[r2SCAN+rVV10//rev-vdW-DF2] elementary step Al(CH3)3Br* + * → Al(CH3)3* + Br* on Mo(110) (remark: this method puts whole depositions too far uphill; an adsorbate has partly split; a pose with a barely broken bond is lower): reaction energy with each species adsorbed separately = -1.40 eV
[RPBE//rev-vdW-DF2] decomposition of adsorbed Ti(HCl)(NH) to adsorbed Ti(NH) and adsorbed HCl on N/Ti-terminated TiN(100) (remark: freeing the products takes more than this barrier; only an estimate, as no saddle converged; a reactant or product has no intact minimum; further bonds break past the saddle): activation energy from the adsorbed reactant = 0.29 eV
[r2SCAN+rVV10] F adatom on clean RuO2(110), areal density of adsorbates: 0.85 nm⁻² (remark: the slab's magnetism is unchecked; the slab's magnetism is probably much exaggerated): shortest interfacial F-Ru bond, adsorbate F to substrate Ru = 1.87 Å
[PBEsol ΔSCF on r2SCAN+rVV10 geometries] Si(100)-(2×1), with one OH and one H on each dimer, and every OH on the same side of the row, surface Si atom (bonded to H and 2 Si, and to Mo of the adsorbate; 1.5 Å below the adsorbate-free surface's top heavy atom) beside reacted MoO2Cl2 (inserted into a surface Si-Si bond), coverage 0.85 per nm² (remark: its lab check passed, but had no case like this; other products may be lower): E_B(Si 2p3/2) (adsorbate-free surface E_vac = 0, calibrated to one experimental line) = 103.77 eV, silicon 2p3/2 core-electron binding energy shift (ΔCEBE) from the same level in the substrate = 0.06 eV
[rev-vdW-DF2] conversion of surface-bound CH3C(CH2)CH2 to tmm and atomic hydrogen adsorbates on ruthenium (10-15), tmm: trimethylenemethane: d(C–H) at the transition state for the bond being cleaved = 1.48 Å, rigid-slab imaginary frequency at the first-order saddle point, given as a positive number = 682 1/cm, net Bader charge of the adsorbate at the transition state = -0.32 e, change in forward activation energy on including zero-point energy = -0.12 eV
[RPBE//rev-vdW-DF2] AlH(CH3)2Cl + Rh(CO)2 → Al(CH3)2Cl + RhH(CO)2 reaction with all species adsorbed on Al/Rh-terminated RhAl(110) (remark: this method puts whole depositions too far uphill; a bond is so stretched that an adsorbate may be little more than its pieces): reaction energy with each species adsorbed separately = 0.28 eV
[ωB97M-V/SMD//B3LYP-D4] aqueous cleavage of the Si-O bond of Si(CH3)(OH)2-OSiH3 (a cluster model of a low-k organosilicate) by HF with acetic acid, associative reaction path, 1 M etchant as a preformed complex, 3 added explicit waters (remark: this method missed its lab check; in ωB97M-V/SMD it lies below a neighboring minimum, so is no barrier from that side): Gibbs energy ΔG of transition state 2 (transfer of hydrogen) relative to the infinitely separated reactants at 25 °C = 47.1 kJ/mol
[r2SCAN on RPBE geometries] Co (P63/mmc), S on Co's site at the basal ⟨a⟩ edge dislocation, b = 1/3⟨11-20⟩, line direction ⟨1-100⟩, slip plane (0001), one defect per 8.7 Å of dislocation line (remark: this method missed its lab check in other metals; this method wrongly puts fcc cobalt below hcp): defect–dislocation binding energy, positive for attraction = 0.06 eV
[HSE06 hybrid DFT] cubic In2O3, interstitial N (N_i), minimum-energy configuration at every charge state (remark: the supercell may bias an open shell's anisotropy; not checked against measurements): formation energy relative to the unstrained crystal at -1.5% hydrostatic volume strain, charge +1, Fermi energy at the valence band edge = 172 meV, formation energy relative to the unstrained crystal at +1.5% hydrostatic volume strain, charge +1, Fermi energy at the valence band edge = -168 meV, change in defect formation energy at -2% biaxial strain in the (001) plane, most favorable orientation, charge state +1, Fermi level at the VBM = 216 meV, change in defect formation energy at +2% biaxial strain in the (001) plane, most favorable orientation, charge state +1, Fermi level at the VBM = -244 meV, change in defect formation energy at -1% strain under uniaxial stress along [110] for charge state +1, most favorable orientation, Fermi level at the VBM = 6 meV, change in defect formation energy at +1% strain under uniaxial stress along [110] for charge state +1, most favorable orientation, Fermi level at the VBM = -86 meV
[HSE06 on r2SCAN geometries] low-density a-InGaZnO4 (ρ = 5.53 g/cm³), O atom (bonded to 1 In, 1 Ga and 1 Zn; 3.45 Å from the defect) at an O vacancy holding one H (charge +1; as H on metal; the missing O was bonded to 2 In and 1 Ga; nearest metals In at 2.1 Å, In at 2.2 Å, Ga at 2.9 Å, Zn at 3.8 Å and Zn at 4.1 Å) (remark: such values missed their lab check; a learned potential made the glass): oxygen-17 quadrupolar coupling C_Q = 5.70 MHz
[r2SCAN meta-GGA] S substituting for Ir at the Σ3 (111)[1-10] symmetric tilt grain boundary in CsCl-type IrAl, one solute atom per 0.62 nm² (remark: not checked against measurements; the fracture surfaces are metastable): change in Griffith work of interfacial separation per solute atom (Rice-Wang, negative if embrittling), solute at the energetically preferred site on either fracture surface = -3.77 eV, work of separation with solute minus that without, per area (solute at the most stable site of either fracture surface) = -0.97 J m⁻², energy to transfer the solute from a substitutional site in bulk IrAl to its most stable site on either fracture surface = -6.34 eV
[CCSD(T)//PBE0-D3(BJ)] the gas-phase reaction Ga(OEt) → GaH + MeCHO (remark: not checked against measurements): enthalpy change of the reaction at 298 K = 193.0 kJ/mol
[rev-vdW-DF2] reaction 3 IrCp(CO)2(g) + 5/3 Si3H8(g) → Ir3Si5(s) + 3 CpH(g) + 6 CO(g) + 31/6 H2(g) (remark: this method missed its lab check, putting depositions too far uphill): ZPE-uncorrected reaction energy (electronic energies only) = -2.56 eV, ΔG_rxn (200 °C, each gas at 1 bar) = -8.27 eV, ΔG_rxn (300 °C, each gas at 1 bar) = -9.36 eV, ΔG_rxn (400 °C, each gas at 1 bar) = -10.45 eV
[r2SCAN meta-GGA] zinc-blende AlAs (F-43m), C on As's site next to a vacancy of As, in its lowest form at each charge (remark: the pair may not be bound; not checked against measurements): (2−/0) defect level above the top of the valence band = 1.49 eV, dε(0/-2)/dP, referenced to the VBM = -29 meV/GPa, rate of change with pressure of E_C − E_T for the (0/-2) level = 9 meV/GPa
[r2SCAN on r2SCAN+rVV10 geometries] clean α-Al2O3(0001), Cl atom (in CH3Cl2Si; bonded to Si, and to Al of the surface) of reacted SiMeCl3 (split into CH3Cl2Si (on Al and O) and Cl (on Al)), adsorbed at an areal density of 0.73/nm² (remark: other products may be lower): Bader effective charge of chlorine in the ground state = -0.77 e, Bader charge on Cl in the core-hole state, including the charge of the hole = -0.02 e, adsorbate's uptake of Bader electrons in response to core ionisation (overstates the charge transfer) = 0.15
[PBE0-D3(BJ)//ωB97X-D3(BJ)] gas-phase ion-pair formation e⁻ + SiMe2(NiPr2) → SiMe(NiPr2)⁺ + CH3⁻ + e⁻ (remark: not checked against measurements): thermodynamic energy threshold E_thr at 0 K = 9.28 eV